Simulation summary

CuMn$_{2}$SnO$_{6}$ [R3] by r²SCAN => theoretical density 6.095 g/cm³, average distance from each atom to its closest neighbor 1.981 angstrom, a-axis length 5.137 angstrom, cell length c 13.88 angstrom, mean Cu-site bond distance (CN = 3) 2.031 angstrom
TiRu$_{2}$ [Fd$\bar{3}$m] by r²SCAN => theoretical density 9.163 g/cm³, average distance from each atom to its closest neighbor 2.666 angstrom, a-axis length 7.130 angstrom, mean Ru-site bond distance (CN = 6) 2.521 angstrom
ZnAl$_{2}$SiO$_{6}$ [R3] by r²SCAN => theoretical density 4.653 g/cm³, average distance from each atom to its closest neighbor 1.824 angstrom, a-axis length 4.793 angstrom, cell length c 13.10 angstrom, mean Si-site bond distance (CN = 6) 1.800 angstrom
In$_{2}$Si [C2/m] by GGA-PBEsol => theoretical density 6.340 g/cm³, average distance from each atom to its closest neighbor 2.810 angstrom, a-axis length 11.15 angstrom, lattice parameter b 3.547 angstrom, cell length c 7.436 angstrom, angle between the a and c axes of the conventional cell 113.3 degrees
NbRu$_{7}$ [Fmm2] by r²SCAN => theoretical density 11.89 g/cm³, average distance from each atom to its closest neighbor 2.648 angstrom, a-axis length 5.481 angstrom, lattice parameter b 8.657 angstrom, cell length c 9.424 angstrom, mean Nb-site bond distance (CN = 12) 2.711 angstrom
BeCd$_{4}$S$_{5}$ [I$\bar{4}$m2] by r²SCAN => theoretical density 4.495 g/cm³, average distance from each atom to its closest neighbor 2.435 angstrom, a-axis length 3.951 angstrom, cell length c 29.30 angstrom, mean Cd-site bond distance (CN = 4) 2.526 angstrom
BaLaPd2As2 [P-3m1] by r²SCAN => theoretical density 7.266 g/cm³, average distance from each atom to its closest neighbor 2.801 angstrom, a-axis length 4.381 angstrom, cell length c 8.787 angstrom, mean Pd-site bond distance (CN = 3) 2.529 angstrom
LiAgGa$_{2}$S$_{4}$ [I$\bar{4}$] by r²SCAN => theoretical density 3.822 g/cm³, average distance from each atom to its closest neighbor 2.337 angstrom, a-axis length 5.672 angstrom, cell length c 10.33 angstrom, mean S-site bond distance (CN = 4) 2.390 angstrom
Ti$_{2}$HfC$_{3}$ [Immm] by r²SCAN => theoretical density 7.829 g/cm³, average distance from each atom to its closest neighbor 2.191 angstrom, a-axis length 3.140 angstrom, lattice parameter b 4.453 angstrom, cell length c 9.411 angstrom, mean Hf-site bond distance (CN = 6) 2.250 angstrom
cubic double perovskite strontium aluminum tantalate by r²SCAN => theoretical density 6.740 g/cm³, average distance from each atom to its closest neighbor 2.088 angstrom, a-axis length 7.787 angstrom, mean Sr-site bond distance (CN = 12) 2.753 angstrom [experiment: a = 7.791 Å (double perovskite)]
VTa$_{2}$N$_{3}$ [R32] by r²SCAN => theoretical density 12.47 g/cm³, average distance from each atom to its closest neighbor 2.166 angstrom, a-axis length 4.992 angstrom, cell length c 8.415 angstrom, mean Ta-site bond distance (CN = 6) 2.175 angstrom
RbAgTe [P$\bar{6}$m2] by r²SCAN => theoretical density 5.103 g/cm³, average distance from each atom to its closest neighbor 3.118 angstrom, a-axis length 4.799 angstrom, cell length c 5.237 angstrom, mean Rb-site bond distance (CN = 12) 3.812 angstrom
Ta$_{2}$WMoC$_{4}$ [P3m1] by r²SCAN => theoretical density 13.00 g/cm³, average distance from each atom to its closest neighbor 2.215 angstrom, a-axis length 2.993 angstrom, cell length c 11.36 angstrom, mean C-site bond distance (CN = 6) 2.237 angstrom
Rh$_{3}$In [I4/mmm] by r²SCAN => theoretical density 11.67 g/cm³, average distance from each atom to its closest neighbor 2.760 angstrom, a-axis length 3.955 angstrom, cell length c 7.704 angstrom, mean Rh-site bond distance (CN = 12) 2.773 angstrom
CuAgZnSiSe$_{4}$ [I$\bar{4}$] by HSE => theoretical density 5.255 g/cm³, average distance from each atom to its closest neighbor 2.383 angstrom, a-axis length 5.602 angstrom, cell length c 11.70 angstrom, Cu–neighbour distance averaged over the 4 closest atoms 2.442 angstrom, Ag–neighbour distance averaged over the 4 closest atoms 2.617 angstrom
V$_{5}$RuSi$_{2}$ [P$\bar{4}$m2] by r²SCAN => theoretical density 6.740 g/cm³, average distance from each atom to its closest neighbor 2.390 angstrom, a-axis length 4.644 angstrom, cell length c 4.706 angstrom, mean Si-site bond distance (CN = 12) 2.608 angstrom
Rb2HgSnTe4 [#121] by r²SCAN => theoretical density 4.500 g/cm³, average distance from each atom to its closest neighbor 2.981 angstrom, a-axis length 6.514 angstrom, cell length c 17.40 angstrom, mean Rb-site bond distance (CN = 4) 3.555 angstrom
GaAl$_{2}$As$_{2}$Bi [Cm] by r²SCAN => theoretical density 5.215 g/cm³, average distance from each atom to its closest neighbor 2.503 angstrom, a-axis length 13.81 angstrom, lattice parameter b 4.169 angstrom, cell length c 5.894 angstrom, angle between the a and c axes of the conventional cell 115.2 degrees
LaRuGa$_{5}$ [P4/mmm] by GGA-PBEsol => theoretical density 7.342 g/cm³, average distance from each atom to its closest neighbor 2.698 angstrom, a-axis length 4.358 angstrom, cell length c 7.010 angstrom, mean Ru-site bond distance (CN = 8) 2.544 angstrom
CuAgGeSeTe$_{2}$ [P2$_{1}$] by r²SCAN => theoretical density 5.901 g/cm³, average distance from each atom to its closest neighbor 2.511 angstrom, a-axis length 7.304 angstrom, lattice parameter b 6.938 angstrom, cell length c 7.380 angstrom, angle between the a and c axes of the conventional cell 119.5 degrees
Ba$_{4}$SeS$_{3}$I$_{4}$ [C2] by HSE => theoretical density 4.468 g/cm³, average distance from each atom to its closest neighbor 2.941 angstrom, a-axis length 19.12 angstrom, lattice parameter b 6.279 angstrom, cell length c 8.169 angstrom, angle between the a and c axes of the conventional cell 111.0 degrees
SnCdS$_{2}$ [P4/mmm] by r²SCAN+rVV10 => theoretical density 5.573 g/cm³, average distance from each atom to its closest neighbor 2.799 angstrom, a-axis length 3.964 angstrom, cell length c 5.599 angstrom, mean Cd-site bond distance (CN = 3) 2.801 angstrom
ZrTi$_{2}$PtO [I4/mcm] by r²SCAN => theoretical density 9.013 g/cm³, average distance from each atom to its closest neighbor 2.245 angstrom, a-axis length 5.637 angstrom, cell length c 9.232 angstrom, mean Pt-site bond distance (CN = 8) 2.777 angstrom
CsLi$_{2}$As [Pmmn] by GGA-PBEsol => theoretical density 3.530 g/cm³, average distance from each atom to its closest neighbor 2.827 angstrom, a-axis length 4.468 angstrom, lattice parameter b 6.974 angstrom, cell length c 6.693 angstrom, mean As-site bond distance (CN = 6) 2.607 angstrom
CaIn$_{2}$PbIBr$_{5}$ [P1] by r²SCAN => theoretical density 4.370 g/cm³, average distance from each atom to its closest neighbor 2.995 angstrom, a-axis length 7.873 angstrom, lattice parameter b 8.084 angstrom, cell length c 8.164 angstrom, Br–neighbour distance averaged over the 4 closest atoms 3.159 angstrom
AgCuCdSnS$_{4}$ [I$\bar{4}$] by r²SCAN => theoretical density 4.836 g/cm³, average distance from each atom to its closest neighbor 2.377 angstrom, a-axis length 5.720 angstrom, cell length c 11.14 angstrom, mean Sn-site bond distance (CN = 4) 2.435 angstrom
germanium telluride (GeTe) [Cmcm] by GGA-PBEsol => theoretical density 6.431 g/cm³, average distance from each atom to its closest neighbor 2.842 angstrom, a-axis length 5.901 angstrom, lattice parameter b 5.931 angstrom, cell length c 5.908 angstrom, mean Ge-site bond distance (CN = 4) 2.927 angstrom [experiment: GeTe (R3m): density 6.14 g/cm³]
LuScS$_{2}$O$_{6}$ClF [Pm] by r²SCAN => theoretical density 3.691 g/cm³, average distance from each atom to its closest neighbor 1.745 angstrom, a-axis length 4.790 angstrom, lattice parameter b 6.650 angstrom, cell length c 6.169 angstrom, angle between the a and c axes of the conventional cell 95.90 degrees
Mg$_{2}$HgZnTe$_{3}$S [Cm] by r²SCAN => theoretical density 5.056 g/cm³, average distance from each atom to its closest neighbor 2.539 angstrom, a-axis length 8.787 angstrom, lattice parameter b 8.875 angstrom, cell length c 7.525 angstrom, angle between the a and c axes of the conventional cell 125.3 degrees
Gd$_{3}$Rb$_{2}$TlS$_{6}$ [C2/m] by GGA-PBEsol => theoretical density 5.430 g/cm³, average distance from each atom to its closest neighbor 2.877 angstrom, a-axis length 7.003 angstrom, lattice parameter b 12.13 angstrom, cell length c 7.840 angstrom, angle between the a and c axes of the conventional cell 107.3 degrees
YRe$_{2}$Ga$_{2}$C [P4/mmm] by r²SCAN => theoretical density 10.82 g/cm³, average distance from each atom to its closest neighbor 2.287 angstrom, a-axis length 4.131 angstrom, cell length c 5.511 angstrom, mean Re-site bond distance (CN = 2) 2.065 angstrom
Ti$_{2}$Sn$_{3}$S$_{10}$ [P$\bar{3}$m1] by r²SCAN+D3(BJ) => theoretical density 3.973 g/cm³, average distance from each atom to its closest neighbor 2.509 angstrom, a-axis length 3.569 angstrom, cell length c 29.26 angstrom, mean Ti-site bond distance (CN = 6) 2.456 angstrom